Computed values

Within GGA-PBEsol, KBaP [F-43m] (remark: doubtful: two programs disagree under PBEsol) is found to have a 193 nm refractive index of 1.522. YAu2SnAl [P4/nmm] was studied in GGA-PBEsol (remark: doubtful: two programs disagree under PBEsol), where its 193 nm refractive index equals 1.019. Within r²SCAN, HfSe3 [P21/m] (-3% biaxial strain in the (001) plane) is found to have a 193 nm refractive index of 2.051 and an extinction coefficient k at 193 nm of 2.279. RuNiAu5Al [Pmm2] was studied in GGA-PBEsol (remark: doubtful: two programs disagree under PBEsol), where its 193 nm refractive index equals 1.562. Within GGA-PBEsol, CuCNTe [P63mc] is found to have a 193 nm refractive index of 1.651, an extinction coefficient k at 193 nm of 1.421 and a zero-frequency electronic refractive index (directional average) of 2.328. Within revTPSS, Sr2HgGe [Pm-3m] is found to have a 193 nm refractive index of 0.872. SnC6Si [Amm2] (under uniaxial strain of +2% in the [010] direction, other dimensions fixed) was studied in mBEEF, where its 193 nm refractive index equals 1.082 and its extinction coefficient k at 193 nm equals 0.889. Within MVS, Al4GaN4As [I-4m2] (-1.5% uniaxial strain along [001]) is found to have a 193 nm refractive index of 3.174 and an extinction coefficient k at 193 nm of 1.492. Within GGA-PBEsol, Hf2N2Se [Immm] (remark: doubtful: two programs disagree under PBEsol) is found to have a 193 nm refractive index of 2.196. Ag4CuAl5 [P4/mmm] was studied in r²SCAN (remark: doubtful: two programs disagree under PBEsol), where its 193 nm refractive index equals 0.941. Mn3TeO6 [R-3] was studied in GGA-PBEsol, where its 193 nm refractive index equals 2.025 and its extinction coefficient k at 193 nm equals 1.209. PdAu2Zn2 [R-3m] was studied in GGA-PBEsol (remark: doubtful: two programs disagree under PBEsol), where its 193 nm refractive index equals 1.472. Within r²SCAN, simple hexagonal Si (relaxed from Cmcm) is found to have a 193 nm refractive index of 0.540 and an extinction coefficient k at 193 nm of 2.860. In experiments on Si (diamond, Fd-3m), the refractive index is 3.44 (at 2500 nm). Within r²SCAN, Pt5Al6 [Immm] (remark: doubtful: two programs disagree under PBEsol) is found to have a 193 nm refractive index of 1.897. YGeTaO6 [P312] was studied in GGA-PBEsol, where its 193 nm refractive index equals 2.260, its extinction coefficient k at 193 nm equals 0.698, its zero-frequency electronic refractive index (directional average) equals 2.113 and its optical anisotropy Δn (ne − no) equals -0.195. Within GGA-PBEsol, TiRuPt2Si5 [P3m1] (remark: doubtful: two programs disagree under PBEsol) is found to have a 193 nm refractive index of 2.003. RuCuAl3 [I4mm] was studied in r²SCAN (remark: doubtful: two programs disagree under PBEsol), where its 193 nm refractive index equals 1.588. Sr3GeO [Pnma] (external pressure of 4 GPa) was studied in HSE, where its 193 nm refractive index equals 1.319 and its extinction coefficient k at 193 nm equals 1.361. Within r²SCAN, alpha-TeO2 [P41212] (+3% (001) biaxial strain) (remark: doubtful: two programs disagree under PBEsol) is found to have a 193 nm refractive index of 1.815 and an extinction coefficient k at 193 nm of 1.387. In experiments on unstrained TeO2 (P41212), the refractive index is 2.35. NiAg8 [I4/mmm] was studied in r²SCAN (remark: doubtful: two programs disagree under PBEsol), where its 193 nm refractive index equals 0.962. Sr2AgO2Cl [R-3m] was studied in GGA-PBEsol, where its 193 nm refractive index equals 1.927, its extinction coefficient k at 193 nm equals 0.487, its zero-frequency electronic refractive index (directional average) equals 1.949 and its optical anisotropy Δn (ne − no) equals -0.057. MgPtGa [P-6m2] was studied in r²SCAN (remark: doubtful: two programs disagree under PBEsol), where its 193 nm refractive index equals 1.208. CsClF6 [R-3] was studied in GGA-PBEsol (remark: doubtful: two programs disagree under PBEsol), where its 193 nm refractive index equals 3.120 and its extinction coefficient k at 193 nm equals 0.371. Within GGA-PBEsol, CuCNSe [P63mc] is found to have a 193 nm refractive index of 1.990, an extinction coefficient k at 193 nm of 0.897 and a zero-frequency electronic refractive index (directional average) of 2.237.